Formula  Case  Theory  Remark  Result
Ar at the Σ5 (001) twist grain boundary in bcc Mo  one solute atom per 0.99 nm²  RPBE  only its sign in r2SCAN was checked against measurements  Rice-Wang change in work of separation per solute atom, solute left in its as-cleaved position (negative if embrittling) -6.47 eV
P substituting for Ru at the Σ9 (221)[1-10] symmetric tilt grain boundary in CsCl-type RuAl  one solute atom per 0.80 nm²  DFT-PBEsol  not checked against measurements; the fracture surfaces are metastable  solute-induced change in the work of separation per solute atom in the Rice-Wang model, lowest-energy site on either fracture surface (negative = embrittling) -1.91 eV
S segregated to the coincidence interface between Ru(0001) and N-terminated wurtzite AlN(000-1)  one solute atom per 0.76 nm², matched at 4:3 surface cells, rotated by 30°, AlN strained by 0.5% and 0.5%  RPBE  the same calculation in r2SCAN missed its lab check; an idealized interface, with no sites tried inside the AlN; includes a transfer of charge that parted faces wouldn't have  ΔW<sub>sep</sub> per solute atom (Rice-Wang), solute on the AlN fracture surface, negative for embrittlement -1.23 eV
Ta→Al substitution (Ta in place of Al) at the Σ3 (111)[1-10] symmetric tilt GB in CsCl-structure IrAl  one solute atom per 0.62 nm²  DFT (r2SCAN)  not checked against measurements; the fracture surfaces are metastable  Rice-Wang change in work of separation per solute atom, solute left in its as-cleaved position (negative if embrittling) 1.41 eV; W<sub>sep</sub>(segregated) − W<sub>sep</sub>(clean), as-cleaved solute position 0.36 J/m²; surface segregation energy from a substitutional site in bulk IrAl, solute left at its as-cleaved site (negative if bound) -0.93 eV